Crystal, Space group, Case, Method, Remark, E_vac − E_VBM [eV]
Gd5Y11O24, P1, "(-311) surface, ending in 3 O over 3 O, 3 O, 3 O and Gd2Y4, from the bulk band edges", r2SCAN meta-GGA, -, 5.9
Br3 Ca1 Rb1, Pnma, "(001)-oriented surface, top layer 2 Br, then Br, from the bulk band edges", HSE06 hybrid DFT, -, 7.9
KF·2H2O, Pmc21, "(100) surface, ending in F0.5H2O (out of FH2O) over H, from the bulk band edges", HSE06 hybrid DFT, -, 8.0
C1 La2 N2 O2, P3̄m1, "(101̄0)-oriented surface, top layer half a plane of CN₂, then LaO, from the bulk band edges", r2SCAN meta-GGA, -, 5.7
hexagonal SmH₃, P3̄c1, "(101̄0)-oriented surface, top layer H, then SmH₂, from the bulk band edges", HSE06 hybrid DFT, 4f levels left out, 2.9
As2 Se3, P3̄m1, "(101̄1)-oriented surface, top layer As, then 3 Se, from the bulk band edges", HSE06 hybrid DFT, -, 5.2
half-Heusler ScNiSb, F-43m, "(111) surface, ending in Sc over Ni, from the bulk band edges", r2SCAN meta-GGA, -, 3.3
orthorhombic AgGaS₂, -, "(100)-oriented surface, top layer S, then Ag, from the bulk band edges", r2SCAN meta-GGA, -, 6.3
ordered Sn₀.₂₅Ge₀.₇₅Te, Pmn2₁, "(100)-oriented surface, top layer SnGeTe₂, then Ge₂Te₂, from the bulk band edges", r2SCAN+rVV10, -, 4.3
Cs3 P2 S8 Sm1, P2₁/c, "(100)-oriented surface, top layer Cs, then S, from the bulk band edges", r2SCAN+rVV10, 4f levels left out, 4.5
RbNaO, P4/nmm, "(100) surface, ending in half a plane of RbNaO over RbNaO, from the bulk band edges", HSE06 hybrid DFT, -, 2.8
ordered CdTe₀.₂₅Se₀.₇₅, P4̄3m, "(100)-oriented surface, top layer half a plane of Cd, then TeSe, from the bulk band edges", r2SCAN+rVV10, -, 5.5
H10 N4 Ni1 O8 S2, P1̄, "(100)-oriented surface, top layer O (out of SO₂), then H, SO (out of SO₂) and O, from the bulk band edges", r2SCAN+U+rVV10, -, 7.9
BaNb2O6, Pbam, "(120) surface, ending in half a plane of BaO2 over O, from the bulk band edges", r2SCAN meta-GGA, -, 6.0
Sr2InIrO6, P21/c, "(011) surface, ending in half a plane of In over O, from the bulk band edges", HSE06 hybrid DFT, -, 5.2
CaMnF6, Fm-3m, "(311) surface, ending in F over half a plane of Ca and 2 F, from the bulk band edges", HSE06 hybrid DFT, -, 11.1
ordered Ba₀.₅Sr₀.₅Te₀.₅Se₀.₅, R3m, "(101̄1)-oriented surface, top layer half a plane of Ba, then Se, from the bulk band edges", HSE06 hybrid DFT, -, 3.8
Ag1 La3 S7 Sn1, P6₃, "(112̄0)-oriented surface, top layer La, then S, from the bulk band edges", r2SCAN meta-GGA, -, 4.5
defect chalcopyrite CdGa₂Te₄, -, "(110)-oriented surface, top layer half a plane of CdGa, then Te, from the bulk band edges", HSE06 hybrid DFT, -, 5.6
Ba2Cu2Cd2S5, C2/m, "(10-1) surface, ending in Cd over S, from the bulk band edges", r2SCAN meta-GGA, -, 4.6
La1 P6 Si2, Cmc2₁, "(110)-oriented surface, top layer 2 P, then SiP₂, from the bulk band edges", r2SCAN meta-GGA, -, 5.2
Ca3 Mn1 Ni1 O6, R3̄c, "(101̄1)-oriented surface, top layer Ca, then O, from the bulk band edges", HSE06 hybrid DFT, -, 5.3
LiCrSi2O6, P21/c, "(100) surface, ending in half a plane of O over O, Si, Si, O, 2 O and LiCr, from the bulk band edges", HSE06 hybrid DFT, -, 8.5
In₂(C₂O₄)(SeO₃)₂·4H₂O, P1̄, "(001)-oriented surface, top layer O, then O and H, from the bulk band edges", r2SCAN+rVV10, -, 7.0